{"formula": "orthorhombic La1 Pd2 Sn3", "sg": "No. 57", "xc": "r²SCAN", "plasma energy [eV]": 3.36, "√⟨v_F²⟩ [×10⁵ m/s]": 5.31, "ρλ [×10⁻¹⁶ Ω m²]": 24.5, "lowest free-carrier plasma energy [eV]": 2.35, "highest plasma frequency ωp in any direction [eV]": 3.80, "product of resistivity and electron mean free path along the most favourable axis [×10⁻¹⁶ Ω m²]": 19.8}
{"formula": "cubic La1 Pd1 Ru1 Y1", "sg": "No. 216", "xc": "r²SCAN", "plasma energy [eV]": 3.54, "√⟨v_F²⟩ [×10⁵ m/s]": 3.93, "ρλ [×10⁻¹⁶ Ω m²]": 17.5}
{"formula": "rhombohedral Br1 Cl1 O1 Pa1", "sg": "No. 160", "xc": "r2SCAN+rVV10", "plasma energy [eV]": 0.29, "√⟨v_F²⟩ [×10⁵ m/s]": 1.46, "ρλ [×10⁻¹⁶ Ω m²]": 990, "lowest free-carrier plasma energy [eV]": 0.02, "highest plasma frequency ωp in any direction [eV]": 0.35, "product of resistivity and electron mean free path along the most favourable axis [×10⁻¹⁶ Ω m²]": 661}
{"formula": "Mg4HfNb3N8", "sg": "R-3m", "xc": "r²SCAN", "plasma energy [eV]": 4.33, "√⟨v_F²⟩ [×10⁵ m/s]": 5.56, "ρλ [×10⁻¹⁶ Ω m²]": 15.2, "lowest free-carrier plasma energy [eV]": 2.53, "highest plasma frequency ωp in any direction [eV]": 4.99, "product of resistivity and electron mean free path along the most favourable axis [×10⁻¹⁶ Ω m²]": 11.5}
{"formula": "WPd6Cu5", "sg": "Cmmm", "xc": "r²SCAN", "plasma energy [eV]": 3.59, "√⟨v_F²⟩ [×10⁵ m/s]": 3.80, "ρλ [×10⁻¹⁶ Ω m²]": 16.8, "lowest free-carrier plasma energy [eV]": 2.61, "highest plasma frequency ωp in any direction [eV]": 4.00, "product of resistivity and electron mean free path along the most favourable axis [×10⁻¹⁶ Ω m²]": 12.6}
{"formula": "orthorhombic As1 Ni1 Sn1 Sr1", "sg": "No. 63", "xc": "r²SCAN", "plasma energy [eV]": 3.76, "√⟨v_F²⟩ [×10⁵ m/s]": 4.74, "ρλ [×10⁻¹⁶ Ω m²]": 18.5, "lowest free-carrier plasma energy [eV]": 2.88, "highest plasma frequency ωp in any direction [eV]": 4.35, "product of resistivity and electron mean free path along the most favourable axis [×10⁻¹⁶ Ω m²]": 14.6}
{"formula": "orthorhombic Ba1 Ga2 Mg4", "sg": "No. 65", "xc": "r²SCAN", "plasma energy [eV]": 4.84, "√⟨v_F²⟩ [×10⁵ m/s]": 6.88, "ρλ [×10⁻¹⁶ Ω m²]": 15.4, "lowest free-carrier plasma energy [eV]": 4.70, "highest plasma frequency ωp in any direction [eV]": 5.03, "product of resistivity and electron mean free path along the most favourable axis [×10⁻¹⁶ Ω m²]": 15.0}
{"formula": "tetragonal Ga1 La3 Zn2", "sg": "No. 123", "xc": "r²SCAN", "plasma energy [eV]": 3.84, "√⟨v_F²⟩ [×10⁵ m/s]": 3.91, "ρλ [×10⁻¹⁶ Ω m²]": 15.3, "lowest free-carrier plasma energy [eV]": 3.82, "highest plasma frequency ωp in any direction [eV]": 3.89, "product of resistivity and electron mean free path along the most favourable axis [×10⁻¹⁶ Ω m²]": 14.7}
{"formula": "Ba2RuAuN", "sg": "P4/mmm", "xc": "r2SCAN+rVV10", "plasma energy [eV]": 4.19, "√⟨v_F²⟩ [×10⁵ m/s]": 6.47, "ρλ [×10⁻¹⁶ Ω m²]": 19.0, "lowest free-carrier plasma energy [eV]": 2.61, "highest plasma frequency ωp in any direction [eV]": 6.25, "product of resistivity and electron mean free path along the most favourable axis [×10⁻¹⁶ Ω m²]": 9.19}
{"formula": "tetragonal P3 Se1 Y4", "sg": "No. 139", "xc": "r²SCAN", "plasma energy [eV]": 3.93, "√⟨v_F²⟩ [×10⁵ m/s]": 8.29, "ρλ [×10⁻¹⁶ Ω m²]": 26.5, "lowest free-carrier plasma energy [eV]": 3.76, "highest plasma frequency ωp in any direction [eV]": 4.01, "product of resistivity and electron mean free path along the most favourable axis [×10⁻¹⁶ Ω m²]": 25.4}
{"formula": "Sc2GaN", "sg": "R-3m", "xc": "r²SCAN", "plasma energy [eV]": 4.55, "√⟨v_F²⟩ [×10⁵ m/s]": 5.10, "ρλ [×10⁻¹⁶ Ω m²]": 13.1, "lowest free-carrier plasma energy [eV]": 3.49, "highest plasma frequency ωp in any direction [eV]": 4.99, "product of resistivity and electron mean free path along the most favourable axis [×10⁻¹⁶ Ω m²]": 11.5}
{"formula": "SrScAu", "sg": "P4/nmm", "xc": "r²SCAN", "plasma energy [eV]": 2.57, "√⟨v_F²⟩ [×10⁵ m/s]": 2.49, "ρλ [×10⁻¹⁶ Ω m²]": 21.4, "lowest free-carrier plasma energy [eV]": 1.72, "highest plasma frequency ωp in any direction [eV]": 2.90, "product of resistivity and electron mean free path along the most favourable axis [×10⁻¹⁶ Ω m²]": 16.8}
{"formula": "rhombohedral Cr1 Se2 Sn1", "sg": "No. 166", "xc": "r²SCAN", "plasma energy [eV]": 4.08, "√⟨v_F²⟩ [×10⁵ m/s]": 6.61, "ρλ [×10⁻¹⁶ Ω m²]": 23.8, "lowest free-carrier plasma energy [eV]": 1.30, "highest plasma frequency ωp in any direction [eV]": 4.91, "product of resistivity and electron mean free path along the most favourable axis [×10⁻¹⁶ Ω m²]": 16.4}
{"formula": "orthorhombic Ge2 Sn1 Sr6", "sg": "No. 71", "xc": "r²SCAN", "plasma energy [eV]": 1.99, "√⟨v_F²⟩ [×10⁵ m/s]": 6.15, "ρλ [×10⁻¹⁶ Ω m²]": 84.2, "lowest free-carrier plasma energy [eV]": 0.82, "highest plasma frequency ωp in any direction [eV]": 3.18, "product of resistivity and electron mean free path along the most favourable axis [×10⁻¹⁶ Ω m²]": 37.8}
{"formula": "orthorhombic Au1 Co2 La6", "sg": "No. 71", "xc": "r²SCAN", "plasma energy [eV]": 1.90, "√⟨v_F²⟩ [×10⁵ m/s]": 2.12, "ρλ [×10⁻¹⁶ Ω m²]": 31.9, "lowest free-carrier plasma energy [eV]": 1.87, "highest plasma frequency ωp in any direction [eV]": 1.93, "product of resistivity and electron mean free path along the most favourable axis [×10⁻¹⁶ Ω m²]": 30.8}
{"formula": "hexagonal In2 Mg4 Ni1 Pt1", "sg": "No. 187", "xc": "r²SCAN", "plasma energy [eV]": 5.27, "√⟨v_F²⟩ [×10⁵ m/s]": 7.70, "ρλ [×10⁻¹⁶ Ω m²]": 14.4, "lowest free-carrier plasma energy [eV]": 3.87, "highest plasma frequency ωp in any direction [eV]": 5.85, "product of resistivity and electron mean free path along the most favourable axis [×10⁻¹⁶ Ω m²]": 12.2}